Task: estimate the ωB97X-D3(BJ) result for a gas-phase ligand-exchange intermediate (reactants Rh(CH3)F5 + Al(CH3)3, products Rh(CH3)2F4 + Al(CH3)2F) (quartet, whose only reacting bonds are the old Al-C and the new Al-F, off the path) (remark: a species has a lower, rearranged form; a species is a high-lying quartet, not what would really form).
Answer: S_rel (298 K, 1 bar, separated reactants as zero) -147.1 J/(mol K)

Q: What does ωB97X-D3(BJ) give for the reactant complex of the gas-phase protolysis Rh(EtCp)(CO)2 + HCOOH → Rh(HCOO)(CO)2 + EtCpH (singlet; EtCpH: 1-ethylcyclopentadiene)?
A: The S_rel (298 K, 1 bar, separated reactants as zero) is -158.6 J/(mol K) and the q_Hirshfeld (first reactant fragment) is 0.08 e.

Task: estimate the ωB97X-D3(BJ) (ωB97X-V for some structures) result for the product complex of the gas-phase silylation Mo(N(CH3)2)4 + Si2H6 → Mo(N(CH3)2)3(SiH3) + SiH3N(CH3)2 (spin singlet).
Answer: S_rel (298 K, 1 bar, separated reactants as zero) -198.7 J/(mol K)

Q: What does ωB97X-D3(BJ) give for the product complex of the gas-phase ligand exchange Pt(CH3)2(cod) + BCl3 → Pt(CH3)(cod)Cl + BCl2CH3 (singlet; cod: 1,5-cyclooctadiene)?
A: The S_rel (298 K, 1 bar, separated reactants as zero) is -150.7 J/(mol K) and the q_Hirshfeld (first reactant fragment) is 0.29 e.

Q: What does ωB97X-D3(BJ) give for the reactant complex of the gas-phase ligand exchange PtF6 + SiH3N(CH3)2 → Pt(N(CH3)2)F5 + SiH3F (triplet)?
A: The S_rel (298 K, 1 bar, separated reactants as zero) is -142.8 J/(mol K), the q_Hirshfeld (first reactant fragment) is -0.58 e and the sum of atomic spin populations over the first reactant is 1.02.

Q: What does ωB97X-D3(BJ) give for the product complex of the gas-phase abstraction Al(CH3CH(CH3)O)(CH3)2 + NH2 → Al(CH3CH(CH2)O)(CH3)2 + NH3 (multiplicity = 2)?
A: The S_rel (298 K, 1 bar, separated reactants as zero) is -153.4 J/(mol K), the length of the extra aluminum-nitrogen bond connecting the two reaction partners is 2.07 angstrom, the Al-N MBO (additional reactant–reactant bond) is 0.50, the q_Hirshfeld (first reactant fragment) is -0.14 e and the sum of atomic spin populations over the first reactant is 0.98.

Task: estimate the ωB97X-D3(BJ) result for the product complex of the gas-phase protolysis Al(CH3CH(CH3)O)(CH3)2 + CH3CH2OH → Al(CH3CH2O)(CH3)2 + CH3CH(CH3)OH (singlet).
Answer: S_rel (298 K, 1 bar, separated reactants as zero) -188.3 J/(mol K) and q_Hirshfeld (first reactant fragment) 0.10 e

Task: estimate the ωB97X-D3(BJ) result for the precursor complex in the gas-phase ligand metathesis of GeH2Cl2 with AlH3 giving GeH3Cl and AlH2Cl (spin singlet).
Answer: S_rel (298 K, 1 bar, separated reactants as zero) -131.1 J/(mol K) and q_Hirshfeld (first reactant fragment) 0.20 e

Task: estimate the ωB97X-D3(BJ) result for a gas-phase ligand-exchange intermediate (reactants TaI5 + TiCl4, products TaClI4 + TiCl3I) (in the singlet state, with the new bonds and those yet to be cleaved).
Answer: S_rel (298 K, 1 bar, separated reactants as zero) -179.0 J/(mol K), length of the extra iodine-titanium bond connecting the two reaction partners 2.83 angstrom, I-Ti MBO (additional reactant–reactant bond) 0.58 and q_Hirshfeld (first reactant fragment) 0.23 e

Task: estimate the ωB97X-D3(BJ) result for the reactant complex of the gas-phase ligand exchange Cu(P(CH3)3)Cp + Al(CH3)3 → Cu(P(CH3)3)(CH3) + Al(CH3)2Cp (spin singlet).
Answer: S_rel (298 K, 1 bar, separated reactants as zero) -185.6 J/(mol K), length of the extra copper-aluminum bond connecting the two reaction partners 2.79 angstrom, Cu-Al MBO (additional reactant–reactant bond) 0.13 and q_Hirshfeld (first reactant fragment) 0.27 e

Task: estimate the ωB97X-D3(BJ) result for the reactant complex of the gas-phase protolysis MoO2(acac)2 + HN(CH3)2 → MoO2(N(CH3)2)(acac) + Hacac (singlet; Hacac: acetylacetone (enol), acac: acetylacetonate).
Answer: S_rel (298 K, 1 bar, separated reactants as zero) -176.5 J/(mol K) and q_Hirshfeld (first reactant fragment) -0.12 e

Task: estimate the ωB97X-D3(BJ) result for the reactant complex of the gas-phase protolysis Nb(CH3)3Cl2 + CH3OH → Nb(CH3O)(CH3)3Cl + HCl (singlet).
Answer: S_rel (298 K, 1 bar, separated reactants as zero) -172.8 J/(mol K) and q_Hirshfeld (first reactant fragment) -0.17 e